HSE06 on r2SCAN geometries gives fluorine interstitial at the Ga-core 90-degree Shockley partial in GaAs (F$\bar{4}$3m) (Burgers vector 1/6⟨112⟩, line along ⟨110⟩, glide plane (111), core structure: glide set, with the double-period reconstruction, one defect per 16.0 Å of line) (remark: not checked against measurements) an equilibrium charge state q at the dislocation core for E$_F$ = E$_{VBM}$ + E$_g$/2 of 1 e, a lowest-formation-energy charge state in the bulk crystal, E$_F$ at midgap of -1 e and a (+1/-1) transition level above the bulk valence band maximum for the defect in bulk material of 0.23 eV.